Within r2SCAN+U, monoclinic bismuth iron molybdate (remark: without scattering by spins) is found to have a κ_L along a at 300 K (BTE, r2SCAN+U) of 1.57 W/(m·K), a b-axis κ_L at 300 K from the phonon BTE with r2SCAN+U of 1.12 W/(m·K), a lattice thermal conductivity along the c axis at 300 K (BTE, r2SCAN+U) of 1.92 W/(m·K), a lattice thermal conductivity along the most conductive direction at 300 K (BTE, r2SCAN+U) of 1.94 W/(m·K) and an average lattice thermal conductivity of the isotopically pure crystal at 300 K (BTE, r2SCAN+U) of 1.51 W/(m·K).
Within DFT-HSE06, Ag2GeS4Zn (space group Pc) (carriers: electrons) is found to have a smallest principal electron effective mass (HSE06) of 0.20 m0, a HSE06 electron effective mass along the heaviest direction of 0.23 m0, an assured m*_DOS,e (HSE06) of 0.21 m0, a HSE06 Fermi surface complexity factor for electrons of 0.9, an assured N_v*K* for electrons (HSE06) of 0.9 and a smallest HSE06-calculated vertical energy difference between the electron band and the next band near the CB edge of 0.89 eV.
FeMgO6Pr2 (space group C2/m) (gap: own, wavelength: 193, period: 100, width: 30, height: 150) was studied in Meep, on r2SCAN, where its WGP ER (λ = 193 nm) equals 17.5 dB and its TM transmittance of the wire-grid polarizer at 193 nm equals 34 %.
Within DFT-r2SCAN, GeS3Sc4 (space group Cmmm) is found to have a volume per atom of 19 A^3/atom.
Within DFT-r2SCAN, Co2In5Zr4 (space group P2/m) is found to have a modulus of rigidity of 61 GPa and a Young's modulus of elasticity of 151 GPa.
The (101) surface plane of AlRhSc2 (space group P4/mmm) was studied in DFT-r2SCAN, where its surface energy per unit area equals 1.6 J/m2.
Within r2SCAN with independent particles and HSE06's gap, where absorption reaches 1 per μm, tantalum pentoxide (space group C2) (remark: by direct transitions alone, 0.53 eV above the indirect gap) is found to have an E(α = 1 μm⁻¹) of 4.43 eV.
BiPb4 (space group R-3m) was studied in DFT-r2SCAN, where its magnetization M equals 0.0 μB per atom.
The (11-2) surface plane of Bi4MgO9 (space group P2/c) was studied in DFT-r2SCAN, where its surface energy per unit area equals 0.7 J/m2.
The (10-10) surface of NbVInC (space group P-3m1) was studied in DFT-r2SCAN, where its surface energy per unit area equals 1.8 J/m2.
O4PdPr2 (space group I4/mmm) was studied in DFT-r2SCAN, where its volume per atom equals 14 A^3/atom.
Ba2CdS3 (space group Pnma) was studied in r2SCAN+rVV10, where its modulus of rigidity equals 26 GPa and its Young's modulus of elasticity equals 66 GPa.